Computed values

Mn2FeTaO6 (R3) by r²SCAN+U -> density 6.49 g/cm³, energy above competing phases 7 meV/atom
BaSm2CoO5 (Immm) by r²SCAN+U -> density 7.33 g/cm³, energy above competing phases -31 meV/atom
CaPt2Al3 (C2/m) by r²SCAN -> density 7.78 g/cm³, energy above competing phases 37 meV/atom, cohesive energy 5.04 eV/atom, states at Fermi level 0.33 per eV per atom
Al3Mo (Immm) by r²SCAN -> density 4.91 g/cm³, cohesive energy 4.41 eV/atom, states at Fermi level 0.328 per eV per atom
Cs3Eu4Mo8O32Rb (C2) by r²SCAN -> density 5.04 g/cm³, energy above competing phases 1 meV/atom, cohesive energy 5.56 eV/atom
inverse spinel NiFe2O4 (Imma) by r²SCAN+U -> density 5.34 g/cm³, energy above competing phases -29 meV/atom [experiment: NiFe2O4 (inverse spinel, Fd-3m): density 5.37 g/cm³ (298 K, X-ray density)]
skutterudite LaRu4Sb12 by GGA-PBEsol -> density 8.36 g/cm³, energy above competing phases -34 meV/atom, states at Fermi level 0.50 per eV per atom
Ca19In8N7 (Fm-3m) by r²SCAN -> density 3.74 g/cm³, energy above competing phases -14 meV/atom, cohesive energy 3.56 eV/atom, states at Fermi level 0.16 per eV per atom
gamma-GeSe4Sr2 by r²SCAN -> density 4.54 g/cm³, energy above competing phases -16 meV/atom, cohesive energy 4.02 eV/atom [experiment: density 4.66 g/cm³ (orthorhombic, calculated from lattice parameters)]
MnSi2 (P4/mmm), treated as non-magnetic by r²SCAN -> density 4.82 g/cm³, cohesive energy 4.35 eV/atom, states at Fermi level 0.895 per eV per atom [experiment: MnSi2 (phase not stated): density 5.24 g/cm³ (286 K)]
BaCdSb2 (Pnma) by r²SCAN+rVV10 -> density 6.36 g/cm³, energy above competing phases -10 meV/atom, cohesive energy 3.05 eV/atom, states at Fermi level 0.03 per eV per atom [experiment: BaCdSb2 (SrZnBi2 type, I4/mmm): density 6.56 g/cm³ (single crystal, X-ray density, X-ray diffraction)]
Ag2In2Se6Si (Cc) by r²SCAN+rVV10 -> density 5.57 g/cm³, energy above competing phases -19 meV/atom, cohesive energy 3.48 eV/atom [experiment: density 5.5941 g/cm³ (monoclinic, calculated from X-ray cell)]
AcHgBi2 (P4/mmm) by r²SCAN+rVV10 -> density 11.34 g/cm³, energy above competing phases 6 meV/atom, cohesive energy 3.06 eV/atom, states at Fermi level 0.33 per eV per atom
Fe4Ir (R-3m) by r²SCAN -> density 11.06 g/cm³, energy above competing phases 5 meV/atom, cohesive energy 5.28 eV/atom, states at Fermi level 0.36 per eV per atom
Sc3Te (Cmcm) by r²SCAN+rVV10 -> density 4.64 g/cm³, energy above competing phases 17 meV/atom, cohesive energy 4.48 eV/atom, states at Fermi level 0.73 per eV per atom
Sb3Sc4 (I-43d) by r²SCAN -> density 5.47 g/cm³, energy above competing phases 16 meV/atom, cohesive energy 4.41 eV/atom, states at Fermi level 0.34 per eV per atom
Ag16PtSn7Se16S8 (Pm) by r²SCAN+rVV10 -> density 5.83 g/cm³, energy above competing phases 81 meV/atom, cohesive energy 3.33 eV/atom
C2N2S2Se (Pnma) by r²SCAN+rVV10 -> density 2.44 g/cm³, energy above competing phases 436 meV/atom, cohesive energy 4.40 eV/atom
NO6Ta3 (Cm) by r²SCAN -> density 7.89 g/cm³, energy above competing phases 9 meV/atom, cohesive energy 7.38 eV/atom
As2O4Sr (C2/m) by r²SCAN+rVV10 -> density 4.20 g/cm³, energy above competing phases 60 meV/atom, cohesive energy 4.70 eV/atom
Sc4ZnS2 (Cmcm) by r²SCAN -> density 3.75 g/cm³, energy above competing phases 8 meV/atom, cohesive energy 4.69 eV/atom, states at Fermi level 0.73 per eV per atom
MnTeO3 (Pnma) by r²SCAN+U -> density 5.83 g/cm³, energy above competing phases 38 meV/atom
Mn2Zr (R-3m) by r²SCAN -> density 6.72 g/cm³, energy above competing phases 34 meV/atom, cohesive energy 4.19 eV/atom, states at Fermi level 0.80 per eV per atom
C3Hf4P (R-3m) by r²SCAN -> density 11.77 g/cm³, energy above competing phases 21 meV/atom, cohesive energy 7.61 eV/atom, states at Fermi level 0.13 per eV per atom